When CdZn2Se3 (Imm2) (at 2 GPa) is calculated with DFT (LDA), the volume per atom is 22.8 A^3/atom.

When lithium barium calcium phosphide (Li2BaCaP2) (P-3m1) is calculated with r2SCAN+SOC, the volume per atom is 22.1 A^3/atom.

When Ge2TeSe (Pm) is calculated with WC, the computed band gap is 0.00 eV.

When magnesium cadmium oxide (Mg3CdO4) (Pmmm) (+1.5% uniaxial strain along [100]) is calculated with DFT (r2SCAN), the strain energy is 1.843 meV atom⁻¹ and the uniaxial stress σ (positive in tension) is 3.740 GPa.